First-principles data

an O vacancy near the interface of amorphous HfO2 on amorphous InGaZnO4, 6.4 Å into the amorphous InGaZnO4 from interface 1, at a site bonded to 1 Ga + 2 In + 1 Zn by TASK (remark: one site in one model; shallow levels aren't counted; the defect moves or rebonds away from this site; a lower structure may be missing) → stable charge state q at E$_F$ = E$_V$ (amorphous InGaZnO$_4$) 2 e, charge state of lowest formation energy at the conduction band minimum of amorphous InGaZnO$_4$ 0.00 e
gas-phase dissociative electron attachment e⁻ + MoO(OEt) → Mo(OEt) + O⁻ by B2GP-PLYP-D3(BJ)//ωB97X-D3(BJ) (remark: not checked against measurements) → thermochemical threshold E$_{th}$(0 K) 5.59 eV
a 4-atom W cluster on Ru(0001), lowest form found, unreacted with the surface by r2SCAN+rVV10 (remark: this method missed its lab check) → E$_b$/n relative to isolated adatoms (positive = attractive) 0.00 eV, adatom detachment energy (one atom, final state an isolated adatom) 0.04 eV, E/atom above the bulk metal 1.52 eV, energy released per atom on forming the adsorbed cluster from free gas-phase atoms (positive if exothermic) 6.83 eV, fragmentation energy into adsorbed clusters of 2 and 2 atoms 0.49 eV
fcc Ir(111)/N/fcc Ir(111) junction with 6.9 N atoms per nm², listed from the bottom up, close-packed rows parallel, the two leads aligned by r2SCAN (remark: this method missed its lab check; an idealized interface) → work of separation along the weakest cleavage plane 2.73 J/m^2
4H-SiC, Pt at an interstitial site ($\mathrm{Pt_{i}}$), net spin 1 μB at charge +1 and 0 μB at charge 0 by HISS + one-dimensional multiphonon theory with HSE06 coupling (remark: other routes probably dominate; such values missed their lab check badly, and real capture can be far faster) → σ$_n$ (direct multiphonon, 300 K, q = +1) 1.5e-20 cm²
amorphous InGaZnO4 (cooled at 3 K/ps), O atom (bonded to 2 In and 1 Ga; 2.60 Å from the defect) at an O vacancy (charge +2; the missing O was bonded to 1 In and 2 Ga; nearest metals Ga at 2.2 Å, In at 2.5 Å, Ga at 2.7 Å, Ga at 3.2 Å and In at 3.7 Å) by r2SCAN (remark: not checked against measurements; a learned potential made the glass; includes a lasting rearrangement of the glass; without the cell's charged background, about 0.2 eV higher per unit of positive charge; with the core hole its sign may differ) → initial-state O 1s core-level binding energy shift relative to the O average in the defect-free film 0.12 eV, initial-state O 1s core-level binding energy shift relative to the same atom in the defect-free structure 0.09 eV
hydroxylated m-HfO$_2$($\bar{1}$11) with 2.3 terminal and 2.3 bridging OH groups per nm², reaction Mo(CO)6 → Mo(CO)5* + CO (neutral ligand's displacement), 1.31 nm² cell by transition-state theory on rev-vdW-DF2//r2SCAN+rVV10 (remark: not checked against measurements; a more strongly bound state lies off this path; the barrier may be largely the molecule's release from another site) → log10(k/s⁻¹) from the adsorbed state at 100 °C -2.7, log10(k/s⁻¹) from the adsorbed state at 200 °C 0.6, log10(k/s⁻¹) from the adsorbed state at 300 °C 2.7, log10(k/s⁻¹) from the adsorbed state at 400 °C 4.2
oxygen vacancy in amorphous In–Ga–Zn–O (In:Ga:Zn = 3:1:1), 168-atom sample no. 4 by HSE06 (remark: a learned potential made the glass; not checked against measurements; the RPA puts such levels lower in energy) → thermodynamic (+2/0) level measured downwards from the conduction band minimum, with the site optimized separately for each charge state -0.30 eV
Si-doped tetragonal Hf$_{0.5}$Zr$_{0.5}$O$_2$ (P42/nmc) with 9.38% of the cation sites substituted, stress-free, one quasi-random Zr15Hf14Si3O64 cell by PBEsol (remark: not checked against measurements; the tetragonal cell is distorted, and is tetragonal only on average) → shortest axis of the pseudocubic unit cell 5.023 Å, pseudocubic lattice parameter b$_{pc}$, with a$_{pc}$ ≤ b$_{pc}$ ≤ c$_{pc}$ 5.026 Å, longest edge of the pseudocubic cell 5.221 Å
single H adatom on a freestanding 1T-PtSe$_2$ monolayer by HSE06 (remark: such sites, shapes and spins missed their lab check) → out-of-plane height of H above the monolayer's outer atomic plane in the 0 charge state 1.15 Å, atomic charge of H by Bader partitioning, total charge 0 -0.08 e, overall spin moment when the charge is -1 0.0 Bohr magnetons, separation between the H atom and its closest neighbour, Se, for q = -1 1.51 Å, out-of-plane height of H above the monolayer's outer atomic plane in the -1 charge state 1.06 Å, atomic charge of H by Bader partitioning, total charge -1 -0.12 e
diamond cubic Si (Fd-3m), interstitial Ti, charge +1, spin 3/2, about Td symmetry, nucleus: Si with 4 Si at 2.36 Å, 8.06 Å from the atom with the most spin, mean of 24 alike by PBEsol on HSE06 geometries → Voronoi spin population of the atom 0.004 electrons
β-Si$_3$N$_4$, H-B pair ($\mathrm{H_{i}}$–$\mathrm{B_{Si}}$), net spin 1 μB at charge -1 and 0 μB at charge -2, in a metastable form at charge -2 by DD-r2SCAN + one-dimensional multiphonon theory with HSE06 coupling (remark: one charge is never the lowest (negative U); it has rearranged away from the named sites; the pair isn't bound at some charges; one vibration describes it poorly; depends on where the coupling is taken; such values missed their lab check badly, and real capture can be far faster) → σ$_n$ (direct multiphonon, 300 K, q = -1) 9.5e-23 cm²
Ir(CH3C(O)CHC(CH2)O) adsorbed on Si-terminated IrSi(011) (axes b < a < c) by rev-vdW-DF2 → closest Ir(ads)–Si(surf) contact 2.27 Å, minimum Ir-Ir bond length between adsorbate and surface 2.64 Å, closest C(ads)–Si(surf) contact 2.00 Å, d$_{max}$(C-C) within the adsorbate 1.50 Å, maximum Ir–O bond distance in the adsorbate 2.17 Å, maximum C–O bond distance in the adsorbate 1.27 Å
gas-phase formation of SiH$_2$ClOCHO and HCl from SiH$_2$Cl$_2$ and HCOOH by protonolysis by transition-state theory with Eckart tunneling on CCSD(T)//ωB97X-D3(BJ) (remark: the same calculation in ωB97M-V missed its lab check on rates) → common logarithm of the high-pressure limiting rate coefficient in cm³ molecule⁻¹ s⁻¹ at 100 °C -25.0, common logarithm of the high-pressure limiting rate coefficient in cm³ molecule⁻¹ s⁻¹ at 200 °C -22.8, common logarithm of the high-pressure limiting rate coefficient in cm³ molecule⁻¹ s⁻¹ at 300 °C -21.3, common logarithm of the high-pressure limiting rate coefficient in cm³ molecule⁻¹ s⁻¹ at 400 °C -20.3
non-crystalline In-Zn oxide of metal composition In:Zn = 1:2, O atom (bonded to 1 In and 3 Zn; 2.93 Å from the defect) at interstitial H (charge -1; as a hydroxyl; nearest metals Zn at 2.4 Å, Zn at 2.5 Å, In at 2.6 Å, In at 2.6 Å and In at 2.8 Å) by LAK on r2SCAN geometries (remark: such values missed their lab check; a learned potential made the glass; it may ionize in a larger cell; metals trap two of the electrons, and in HSE06 such forms are almost never as stable as charge +1; includes a lasting rearrangement of the glass) → ¹⁷O quadrupole coupling constant (C_Q) 2.67 MHz
aqueous-phase Y–O bond scission by HF + H$_3$O⁺ in the Y$_2$O$_3$ model cluster YF$_2$(H$_2$O)-OY(OH)$_2$(H$_2$O), 3 further explicit waters, etchant at 1 mol/L, its parts already together, a path on which the metal first binds the new group by LC-ωPBE-D3(BJ)/SMD//B3LYP-D4 (remark: this method missed its lab check; includes the metal's uptake of water; the metal may hold too few waters; forms with a further bridge, which can be much lower, were left out) → Gibbs free energy of association of the separated reactants into the reactant complex at 25 °C -164.4 kJ/mol, ΔG$_{TS1}$ relative to the sum of the isolated reactants (Y–F bond making, T = 25 °C) -149.7 kJ/mol, Gibbs free energy of the intermediate (bond intact, new non-water ligand on the metal) relative to the separated reactants at 25 °C -202.3 kJ/mol, ΔG(isolated reactants → transition state 2) for cleavage of the Y–O bond at 25 °C -164.2 kJ/mol, Gibbs free energy of the product complex relative to the separated reactants at 25 °C -171.0 kJ/mol
CO-adsorbed hydroxylated anatase TiO$_2$ (001) surface, 4.7 terminal OH groups/nm², coverage 0.78 per nm², intact by r2SCAN+rVV10 (remark: not checked against measurements; the real surface's reconstruction is left out) → adsorption energy E$_{ads}$ (negative = exothermic) -0.26 eV
V_Si near the interface of Si$_{0.75}$Ge$_{0.25}$ grown pseudomorphically on Si(001), 0.7 Å into the Si from interface 1, at a site bonded to 4 Si by HSE06 (remark: one site in one model; this method missed its lab check) → isotropic 29Si hyperfine parameter at the most spin-polarized atom in charge state -1 -365.5 MHz
the gas-phase dissociative ionization e⁻ + SiHCl3 → SiCl3 + H⁺ + 2 e⁻ by ωB97M-V//ωB97X-D3(BJ) (remark: not checked against measurements) → thermochemical threshold E$_{th}$(0 K) 17.38 eV
Al(CH3CH(CH2)CH3)Cp adsorbed on Al/Ni-terminated NiAl(110) by r2SCAN+rVV10//rev-vdW-DF2 (remark: the same calculation in rev-vdW-DF2 missed its lab check) → reaction energy of formation from solid aluminum, gaseous CH$_4$ and gaseous H$_2$ 7.94 eV
clean W(110) single-crystal surface, ordered monolayer of the phosphonic acid C10H6F17O3P (R-PO(OH)2 → RPO3H* + ½ H2, R = 1H,1H,2H,2H-perfluorodecyl), 2.36 molecules per nm², 1 per cell by r2SCAN+rVV10 on rev-vdW-DF2 geometries (remark: not checked against measurements) → grafting energy per molecule from the vapour onto the ungrafted surface (favourable when negative) -3.42 eV, substrate work function before coating 5.01 eV
amorphous phase of In-Ga-Zn-O with 3:1:2 cation stoichiometry, In atom (bonded to 5 O at 2.06 to 2.29 Å), defect-free, quenched sample 1 by r2SCAN with semicore states (remark: such values missed their lab check, which had only other elements; a learned potential made the glass) → C_Q (e²qQ/h) of ¹¹⁵In -264 MHz
bare Mo(110), tricarbonyl(cycloheptatriene)molybdenum adsorbed on a full inhibitor layer of butanethiol (bound by BuSH → C4H9S* + ½ H2; 5.9 per nm²), 1.54 nm² cell, gas at 10 Pa by transition-state theory on optB88-vdW//r2SCAN+rVV10 (remark: not checked against measurements; with estimated vibrations) → log10(θ) at adsorption-desorption equilibrium for the intact molecule, 250 °C, reactions ignored -9.0
appearance of Cl⁺ from gaseous Al(SiH$_3$)Cl under electron impact (co-products: Al(SiH$_3$) + 2 e⁻) by B2GP-PLYP-D3(BJ)//ωB97X-D3(BJ) (remark: not checked against measurements) → thermochemical threshold E$_{th}$(0 K) 16.69 eV
atomic H adsorbed on a free monolayer of MoS2, coverage 0.72 per nm² by rev-vdW-DF2//r2SCAN+rVV10 (remark: not checked against measurements) → adsorption energy E$_{ads}$ (negative = exothermic) -0.79 eV, adsorption energy relative to ½ H$_2$ 1.64 eV
geminal-silanol-terminated α-quartz SiO$_2$(0001) (9.7 OH nm⁻²), etch step (*O)2SiF2 + CF4(g) → (*O)SiF3 + *OCF3 (CF4 breaking the Si-O back bond), 1.44 nm² cell by transition-state theory on HSE06-D3(BJ)//r2SCAN+rVV10 with a CCSD(T) cluster correction (remark: r2SCAN+rVV10 missed its lab check on barriers; a lower path may exist) → log₁₀ of the barrier-crossing rate (s⁻¹ per free site) from the gas phase at 25 °C and 1 Torr -77.5, log₁₀ of the barrier-crossing rate (s⁻¹ per free site) from the gas phase at 250 °C and 1 Torr -43.8, log₁₀ of the barrier-crossing rate (s⁻¹ per free site) from the gas phase at 600 °C and 1 Torr -25.7, log10(k/s⁻¹) for barrier crossing from the adsorbed state at 25 °C -69.1
one W atom on free-standing monolayer 1H-MoS2 with two S vacancies, one in each face and as close as they can be by RPBE on r2SCAN+rVV10 geometries (remark: the same calculation in r2SCAN+rVV10 missed its lab check) → E$_{ads}$ at the most favorable site, referenced to the isolated atom, positive for binding 4.43 eV, energy of the transition state for crossing the sheet, with the free atom as zero -1.41 eV, ΔE$_{min}$ (ref. adatom on pristine sheet) -3.12 eV, energy relative to an adatom on the pristine sheet at the transition state for passing through -0.10 eV
ZnO, K at the Zn position, charge -1, atom: Zn with 4 O at 1.98 to 2.04 Å, 5.0 Å from the defect by r2SCAN → ground-state Bader charge of Zn 1.30 e, change in Zn Bader charge relative to the perfect crystal 0.03 e
clean (0001) facet of Co, reaction MoCl5 → MoCl4* + Cl* at a full inhibitor layer of (dimethylamino)trimethylsilane (bound by SiMe3(NMe2) → SiC5H14N* + ½ H2; 2.0 per nm²), less one molecule per cell,, 1.47 nm² cell, gas at 10 Pa by transition-state theory on rev-vdW-DF2//r2SCAN+rVV10 (remark: not checked against measurements; the product can fall back, so it assumes a further step that takes 1 s; with estimated vibrations) → common logarithm of the net per-site reaction rate in s⁻¹ at 250 °C, competition from other reactions ignored -1.6, common logarithm of the net per-site reaction rate in s⁻¹ at 400 °C, competition from other reactions ignored -1.2, common logarithm of the net per-site reaction rate in s⁻¹ at 550 °C, competition from other reactions ignored -1.0
bare cubic TaN(100), distorted, bis(2,4-dimethylpentadienyl)ruthenium adsorbed, 1.54 nm² cell by r2SCAN+rVV10 (remark: not checked against measurements; includes a rearrangement of the surface; its electronic state is in doubt; the adsorbed molecule has a nearly broken bond; the ideal slab's distortion is peculiar to this cell) → energy of molecular adsorption, with negative values meaning bound -4.67 eV
sublimation 1/2 Ir2(C3H3N2)2(CO)4(s) → IrC5H3N2O2(g) (C3H3N2 has SMILES c1cn[n-]c1), molecular crystal, space group Pnma, 4 formula units per primitive cell, hypothetical packing copied from the Rh analogue by rev-vdW-DF2 (remark: this method missed its lab check on differences between like compounds; this functional's sublimation energies depend on the pseudopotentials) → ΔE$_{sub}$ (static, no vibrations) 194.4 kJ/mol, subl. enthalpy (298 K, ΔE$_{static}$ − 2RT approximation) 189.4 kJ/mol
gallium aluminum nitride (GaAl$_7$N$_8$) (Cm), P dopant on an Al site ($\mathrm{P_{Al}}$), an ordered alloy, on the 4b site with 4 N neighbours at a mean 1.89 Å by r2SCAN → r$_{min}$(P–N), charge state q = +2 1.68 Å, Δr(P) from the lattice site, q = +2 0.01 Å, r$_{min}$(P–N), charge state q = 0 1.76 Å, Δr(P) from the lattice site, q = 0 0.09 Å, r$_{min}$(P–N), charge state q = -2 1.82 Å, Δr(P) from the lattice site, q = -2 0.60 Å